compound, symmetry, case, functional, remark, ²⁹Si isotropic hyperfine coupling constant [MHz], anisotropic ²⁹Si hyperfine constant b (A∥ = a + 2b) [MHz]
diamond cubic Si, Fd-3m, "Al on Si's site next to N on Si's site, charge -1, spin 1/2, about Cs symmetry, nucleus: Si with 4 Si at 2.35 to 2.36 Å, 5.84 Å from the atom with the most spin, mean of 2 alike", r2SCAN on HSE06 geometries, the isotropic part lacks core polarization, -20.7, -1.97
3C-SiC, F-43m, "silicon vacancy (VSi), 3C polytype, charge +1, spin 1/2, about C2v symmetry, nucleus: Si with 4 C at 1.87 to 1.90 Å, 3.72 Å from the atom with the most spin, mean of 2 alike", r2SCAN on HSE06 geometries, "a lower, rearranged state exists; the state is in doubt; may be spin-contaminated; the isotropic part lacks core polarization", -15.0, -1.30
beta-Si3N4, -, "vacancy-carbon pair (VN–CSi), charge 0, spin 1/2, on the N site with 3 Si at a mean 1.73 Å, about Cs symmetry, nucleus: Si with 4 N at 1.72 to 1.76 Å, 2.83 Å from the atom with the most spin, mean of 2 alike", HSE06 hybrid DFT, the isotropic part lacks core polarization, -41.4, -2.41